amorphous SiO₂ surface with an OH density of 4.1 nm⁻², Mo(C6H6)2 adsorbed on a full inhibitor layer of acetic acid (bound by AcOH + OH* → C2H3O2* + H2O; 3.4 per nm²), supercell area of 1.45 nm² by optB88-vdW//r2SCAN+rVV10 (remark: not checked against measurements; a structure isn't fully relaxed; one patch of a glass that a learned potential made; the slab has a lower form) -> non-dissociative adsorption energy (negative if bound) -0.90 eV